First-principles data

Q: What does r2SCAN+rVV10 give for CoNbTe₂ (space group P2₁/c)?
A: The ω_p is 1.41 eV, the root-mean-square Fermi velocity is 1.95 ×10⁵ m/s, the electrical resistivity times electron MFP is 51.5 ×10⁻¹⁶ Ω m², the minimum plasma frequency is 0.82 eV, the plasma frequency along the direction where it is highest is 1.65 eV and the product of resistivity and electron mean free path along the most favourable axis is 37.4 ×10⁻¹⁶ Ω m².

Q: What does r²SCAN give for NbRu₂Sc (space group Pmma)?
A: The ω_p is 4.23 eV, the root-mean-square Fermi velocity is 6.34 ×10⁵ m/s, the electrical resistivity times electron MFP is 18.1 ×10⁻¹⁶ Ω m², the minimum plasma frequency is 3.60 eV, the plasma frequency along the direction where it is highest is 4.60 eV and the product of resistivity and electron mean free path along the most favourable axis is 15.3 ×10⁻¹⁶ Ω m².

Q: What does r²SCAN give for AgSbZn (space group C2/m)?
A: The ω_p is 2.06 eV, the root-mean-square Fermi velocity is 5.83 ×10⁵ m/s, the electrical resistivity times electron MFP is 73.3 ×10⁻¹⁶ Ω m², the minimum plasma frequency is 1.50 eV, the plasma frequency along the direction where it is highest is 2.35 eV and the product of resistivity and electron mean free path along the most favourable axis is 58.4 ×10⁻¹⁶ Ω m².

Task: estimate the r²SCAN result for AuLaSr (space group Cmcm).
Answer: ω_p 3.04 eV, root-mean-square Fermi velocity 3.39 ×10⁵ m/s, electrical resistivity times electron MFP 20.0 ×10⁻¹⁶ Ω m², minimum plasma frequency 2.46 eV, plasma frequency along the direction where it is highest 3.82 eV and product of resistivity and electron mean free path along the most favourable axis 13.7 ×10⁻¹⁶ Ω m²